First-principles data

t-HfO$_2$ (112) slab in vacuum (P42/nmc, 8 cation layers), indexed on a 3.6 × 3.6 × 5.2 Å cell, with 1 × (O added as a peroxide) on each face per 36 Å² cell
functional: r²SCAN+rVV10
remark: the same calculation in HSE06 missed its lab check; the k-mesh can miss a band edge
ionization energy from the bulk VBM averaged over both surfaces: 7.60 eV

pristine CoSi$_2$(111) terminated by a complete Si–Co–Si triple layer, Cl atom (bonded to Mo, and to Si of the surface; one of 2 alike) of intact adsorbed MoOCl4, coverage 0.91 per nm²
functional: r²SCAN ΔSCF on r²SCAN+rVV10 geometries
remark: its lab check passed, but had no case like this; partly dissociated, with a bond stretched by over 18%; at best metastable, as a reacted form is lower
Cl 2p3/2 binding energy (referenced to the Fermi level, calibrated to one measured line): 198.72 eV

titanium(III) nitride (space group Fm$\bar{3}$m), cleavage along a (100) plane doped with Hf at Ti sites, 2.79 Hf per nm² or 1 per 4 primitive cells of the plane, neutral cell, cut between atomic planes 2.12 Å apart, with Ti and N outermost on both sides
functional: r²SCAN+rVV10 on r²SCAN geometries
remark: not checked against measurements
rigid ΔW$_{sep}$ per Hf atom (doped minus pure crystal): -0.42 eV
maximum traction under rigid separation (estimated at the r2SCAN peak-traction opening): 32.2 GPa
estimated change in peak cohesive stress (σ$_{max}$ − σ$_{max}$,pure)/σ$_{max}$,pure at the r2SCAN peak-traction opening: -5.3 %

bare GaAs(110), neutral S atom on As's site, 1.35 nm² cell
functional: RPBE//r²SCAN+rVV10
remark: r2SCAN+rVV10 missed its lab check; may include the trapping of the dopant's carrier
E(top layer) − E(layer 6): -0.78 eV
E$_{seg}$(6→2), negative = favourable: -0.43 eV
segregation energy from the sixth atomic layer to the third atomic layer, negative if favourable: -0.21 eV
segregation energy from layer 6 to layer 4, negative if favorable: -0.22 eV

a bilayer of PtSSe (Se-Pt-S from the bottom) on PtSe2 sliding from AbC AbC to AbC BcA stacking, sites lettered from the bottom, anions in capitals, strained to a common lattice
functional: rev-vdW-DF2
remark: not checked against measurements; sensitive to the choice of valence shells
AbC AbC stacking interlayer binding energy: 21.64 meV/Å²
energy barrier for sliding out of AbC AbC stacking: 44.01 meV per unit cell
sliding barrier per unit area out of AbC AbC stacking: 3.775 meV/Å²
energy barrier for sliding out of AbC BcA stacking: 10.14 meV per unit cell
interlayer shear strength τ$_s$ out of AbC AbC stacking: 893 MPa

regular Si-O bond near the interface of SiO2 on relaxed Si0.25Ge0.75(001), 2.1 Å into the amorphous SiO2 from interface 1, total charge 0, reaction: among the atoms of Si-O + H2, a step that breaks Si-O and H-H and forms Si-H and O-H
functional: RPBE
remark: one path at one site in one model; not checked against measurements
reaction energy ΔE$_r$ (E$_{FS}$ − E$_{IS}$): 1.82 eV

β-Si$_3$N$_4$(0001) with surface densities of 6.0 nm⁻² for NH$_2$ and 6.0 nm⁻² for NH, band of the bend of CH bonded to two C and Ru (mixed with the skeletal bend at CH bonded to two C and Ru; the 4th highest in wavenumber of 4 such; 6 modes per cell) at the reacting site after the step N-H* + Ru(EtCp)(dmpd) → N-Ru(EtCp)* + Hdmpd (dmpd = 2,4-dimethylpentadienyl), 1.5 nm² cell
functional: r²SCAN+rVV10
remark: such values missed their lab check in r2SCAN+rVV10; the product may have lower forms
harmonic wavenumber of the lowest mode in the band: 807 cm-1
highest harmonic frequency in the band: 904 cm-1
harmonic infrared absorption frequency for surface-normal polarisation: 856 cm-1
harmonic IR band position for light polarized parallel to the surface: 864 cm-1

interstitial O near the interface of amorphous HfO2 on amorphous InGaZn4O7, 0.1 Å into the amorphous InGaZn4O7 from interface 2, bonded to 2 O at charge +2, bonded to 1 Ga + 1 Hf + 1 Zn at charge -2
functional: HSE06 hybrid DFT
remark: one site in one model; this method missed its lab check
isotropic O-17 hyperfine coupling constant of the atom with the largest spin density, charge state -1: -63.3 MHz

amorphous Si2N2O, reaction Si-O + CH3OH → Si-OCH3 + H-O of one molecule with one Si-O bond, at one 1.64 Å bond picked as typical, with the attacked Si bonded to 1 O and 3 N, and the leaving O to 2 Si at an angle of 128° to the bond
functional: r²SCAN on r²SCAN+rVV10 geometries
remark: the same calculation in r2SCAN+rVV10 missed its lab check on reaction energies; a learned potential made the glass; other bonds change too; the attacked bond doesn't fully break
reaction energy ΔE referenced to the isolated molecule and the bare glass, negative if favorable: 2.52 eV

fluorinated ZnO(10$\bar{1}$0) (wurtzite) with F at 11.9 per nm², Cl atom (in AlCl2; bonded to Al; Cl-Al 2.08 Å) of reacted AlCl3 (split into AlCl2 (on F and O) and Cl (on Zn)), coverage 0.75 per nm²
functional: r²SCAN on r²SCAN+rVV10 geometries
remark: the surface is metastable, as it has a lower form; other products may be lower
net Bader charge of the chlorine atom in the ground state: -0.78 e
Bader charge on Cl in the core-hole state, including the charge of the hole: 0.05 e
Bader electron gain ΔN of the adsorbate in response to core ionization (overestimates the transferred charge): 0.17

Pd(111) surface carrying 5.1 adsorbed chlorine atoms per nm², with no termination before adsorption, 0.79 nm² cell
functional: r²SCAN+rVV10
remark: its electronic state is in doubt; r2SCAN+rVV10's magnetism here may be an artefact
mean q$_{Bader}$ of added Cl (fcc hollow, bonded to 3 Pd): -0.40 e
mean Cl–Pd bond distance for Cl adsorbed in an fcc hollow and coordinated to 3 Pd: 2.455 angstrom

α-aluminum(III) oxide, Hf-H pair (Hf$_{Al}$–H$_{i}$), net spin 0 μB at charge +2 and 1 μB at charge +1, in a metastable form at charge +2
functional: DD-r²SCAN
remark: one charge is never the lowest (negative U); the pair isn't bound at some charges; such values missed their lab check
vertical photoluminescence energy for electron capture at charge +2: 1.79 eV
vertical absorption energy for exciting an electron from the defect at charge +1 to the conduction band: 9.13 eV
vertical PL energy, valence band hole captured by the defect at q = +1: 1.02 eV
vertical photoionisation energy for hole release from charge state +2: 8.36 eV

gas-phase proton-transfer reaction In(NH$_2$)F$_2$ + NH$_3$ → In(NH$_2$)$_2$F + HF
functional: PBE0-D3(BJ)//ωB97X-D3(BJ)
enthalpy of reaction at 298 K: 39.5 kJ/mol

polar orthorhombic (Pca21) HfO$_2$ with N on 3.12% of the anion sites and compensating vacancies on 1.56% of the O sites, (001) film at -2% biaxial strain, Hf32O61N2 cell, single domain, axis 1 the long one and 3 along the polarization as counted from fluorite
functional: r2SCAN meta-GGA
remark: not checked against measurements
second-order elastic constant C44: 95 GPa
second-order elastic constant C55: 101 GPa
second-order elastic constant C66: 144 GPa

cyclo[CH2CHCHCHCHCH] adsorbed on Ru(0001) precovered with 3.9 CO per nm², 1.02 nm² cell
functional: rev-vdW-DF2
remark: this method missed its lab check on clean surfaces
formation energy (reference species: CH$_4$(g), H$_2$(g)): 3.82 eV
E$_{ads}$ − E$_{ads}$(clean surface), positive if weaker: -0.10 eV

amorphous gallium zinc oxide with an atomic Ga:Zn ratio of 5:1, Ga atom (bonded to 4 O; 3.07 Å from the defect) at an O vacancy holding one H (charge +1; as H on metal; the missing O was bonded to 3 Ga; nearest metals Ga at 1.6 Å, Ga at 2.0 Å, Ga at 3.0 Å, Ga at 3.1 Å and Zn at 3.3 Å)
functional: HSE06 on r²SCAN geometries
remark: such values missed their lab check; a learned potential made the glass; includes a lasting rearrangement of the glass
⁷¹Ga NMR quadrupolar coupling parameter C_Q: -27.4 MHz